amorphous Ga-Zn-O with Ga:Zn = 1:5, O atom (bonded to 4 Zn; 3.03 Å from the defect) at interstitial H (charge +1; as a hydroxyl; nearest metals Zn at 2.4 Å, Zn at 2.4 Å, Zn at 2.5 Å, Zn at 2.5 Å and Zn at 2.7 Å) by r2SCAN meta-GGA (remark: such values missed their lab check; a learned potential made the glass) => nuclear quadrupole coupling constant C_Q of ¹⁷O 2.65 MHz, quadrupolar asymmetry 0.84
amorphous In-Ga oxide (In:Ga = 1:2), O atom (bonded to 1 In and 2 Ga; 3.01 Å from the defect) at an O vacancy (charge +2; the missing O was bonded to 1 In and 2 Ga; nearest metals Ga at 2.1 Å, Ga at 2.2 Å, In at 2.9 Å, In at 3.3 Å and Ga at 3.4 Å) by LAK on r²SCAN geometries (remark: such values missed their lab check; a learned potential made the glass) => nuclear quadrupole coupling constant C_Q of ¹⁷O 4.47 MHz
amorphous In-Zn oxide (In:Zn = 5:1), O atom (bonded to 4 In; 3.98 Å from the defect) at an O vacancy holding one H (charge +1; as H on metal; the missing O was bonded to 3 In; nearest metals In at 2.0 Å, In at 2.0 Å, In at 2.2 Å, Zn at 3.3 Å and In at 3.6 Å) by r2SCAN meta-GGA (remark: such values missed their lab check; a learned potential made the glass) => nuclear quadrupole coupling constant C_Q of ¹⁷O -3.06 MHz, quadrupolar asymmetry 0.62
amorphous mixed oxide of indium, gallium and zinc in the atomic proportions 3:1:1, O atom (bonded to 3 In; 3.68 Å from the defect) at interstitial H (charge -1; as a hydroxyl; nearest metals Zn at 2.4 Å, In at 2.6 Å, Ga at 2.6 Å, In at 2.7 Å and In at 2.9 Å) by HSE06 on r²SCAN geometries (remark: such values missed their lab check; a learned potential made the glass; metals trap two of the electrons, and in HSE06 such forms are almost never as stable as charge +1; includes a lasting rearrangement of the glass) => nuclear quadrupole coupling constant C_Q of ¹⁷O 4.94 MHz
amorphous mixed oxide of indium, gallium and zinc in the atomic proportions 1:3:2, O atom (bonded to 1 In, 1 Ga and 1 Zn; to 1 In, 2 Ga and 1 Zn without the defect; 3.15 Å from the defect) at an O vacancy with one H 2.1 Å away (charge -1; as H on metal; the missing O was bonded to 1 In, 1 Ga and 1 Zn; the metals nearest to the vacant site are Zn at 1.5 Å, Ga at 1.6 Å, In at 2.4 Å, Ga at 3.1 Å and Zn at 3.3 Å) by LAK on r²SCAN geometries (remark: such values missed their lab check; a learned potential made the glass; the structure isn't a minimum in HSE06; metals trap two of the electrons, and in HSE06 such forms are almost never as stable as charge +1) => nuclear quadrupole coupling constant C_Q of ¹⁷O -3.06 MHz
amorphous Ga-Zn-O with Ga:Zn = 1:1, O atom (bonded to 1 Ga and 3 Zn; 3.19 Å from the defect) at interstitial H (charge +1; as a hydroxyl; nearest metals Zn at 2.4 Å, Zn at 2.5 Å, Zn at 2.5 Å, Ga at 3.0 Å and Zn at 3.0 Å) by LAK on r²SCAN geometries (remark: such values missed their lab check; a learned potential made the glass) => nuclear quadrupole coupling constant C_Q of ¹⁷O 1.43 MHz
amorphous Ga-Zn oxide (Ga:Zn = 5:1), O atom (bonded to 2 Ga and 1 Zn at 1.79 to 2.01 Å), defect-free, quenched sample 3 by HSE06 on r²SCAN geometries (remark: such values missed their lab check; a learned potential made the glass; the sign means little, as η is near 1) => nuclear quadrupole coupling constant C_Q of ¹⁷O 4.19 MHz
amorphous InGaZnO$_4$ with a low mass density of 5.24 g cm⁻³, O atom (bonded to 1 In and 2 Zn; to 1 In, 1 Ga and 2 Zn without the defect; 3.46 Å from the defect) at an O vacancy with one H 3.1 Å away (charge -1; as H on metal; the missing O was bonded to 1 In, 2 Ga and 1 Zn; the metals nearest to the vacant site are Zn at 1.6 Å, In at 2.0 Å, Ga at 2.3 Å, In at 3.2 Å and Ga at 3.4 Å) by HSE06 on r²SCAN geometries (remark: such values missed their lab check; a learned potential made the glass; it may ionize in a larger cell; metals trap two of the electrons, and in HSE06 such forms are almost never as stable as charge +1) => nuclear quadrupole coupling constant C_Q of ¹⁷O 4.36 MHz
amorphous mixed oxide of indium, gallium and zinc in the atomic proportions 2:3:1, O atom (bonded to 1 Ga and 2 Zn; to 1 Ga and 3 Zn without the defect; 3.55 Å from the defect) at interstitial H (charge -1; as a hydroxyl; nearest metals In at 2.3 Å, Ga at 2.5 Å, Ga at 2.6 Å, Ga at 2.7 Å and Zn at 3.0 Å) by HSE06 on r²SCAN geometries (remark: such values missed their lab check; a learned potential made the glass; metals trap two of the electrons, and in HSE06 such forms are almost never as stable as charge +1; includes a lasting rearrangement of the glass) => nuclear quadrupole coupling constant C_Q of ¹⁷O 4.55 MHz
amorphous In-Zn-O with In:Zn = 1:5, O atom (bonded to 4 Zn at 1.89 to 2.02 Å), defect-free, melt-quenched sample 3 by r2SCAN meta-GGA (remark: such values missed their lab check; a learned potential made the glass) => nuclear quadrupole coupling constant C_Q of ¹⁷O 1.44 MHz, quadrupolar asymmetry 0.86
amorphous Ga-Zn-O with Ga:Zn = 1:2, O atom (bonded to 4 Zn; 3.37 Å from the defect) at an O vacancy with one H 3.9 Å away (charge -1; as H on metal; the missing O was bonded to 4 Zn; the metals nearest to the vacant site are Zn at 1.6 Å, Zn at 1.8 Å, Zn at 1.9 Å, Zn at 2.1 Å and Zn at 2.9 Å) by HSE06 on r²SCAN geometries (remark: such values missed their lab check; a learned potential made the glass; it may ionize in a larger cell; metals trap two of the electrons, and in HSE06 such forms are almost never as stable as charge +1) => nuclear quadrupole coupling constant C_Q of ¹⁷O -2.64 MHz
amorphous In-Ga-O with In:Ga = 2:1, O atom (bonded to 2 In and 1 Ga; to 3 In and 1 Ga without the defect; 3.81 Å from the defect) at interstitial H (charge +1; as a hydroxyl; nearest metals Ga at 2.3 Å, In at 2.4 Å, Ga at 2.6 Å, In at 3.0 Å and In at 3.4 Å) by HSE06 on r²SCAN geometries (remark: such values missed their lab check; a learned potential made the glass) => nuclear quadrupole coupling constant C_Q of ¹⁷O 3.83 MHz